Formula	System	Functional	Quadrupole coupling eQVzz/h of ²⁷Al [MHz]	Net spin on the atom (in its Voronoi cell) [electrons]
wurtzite aluminium nitride	complex of a silicon dopant on an aluminum site and a sulfur dopant on a nitrogen site, charge +1, spin 1/2, about Cs symmetry, nucleus: Al with 4 N at 1.88 to 1.94 Å, 2.65 Å from the atom with the most spin, mean of 2 alike	r2SCAN on HSE06 geometries	3.42	0.073
sapphire (aluminium oxide)	complex of a germanium dopant on an aluminum site and a carbon dopant on an aluminum site, charge +1, spin 1/2, about C3 symmetry, nucleus: Al with 6 O at 1.79 to 2.16 Å, 3.14 Å from the atom with the most spin, mean of 3 alike	PBEsol on HSE06 geometries	6.57	0.009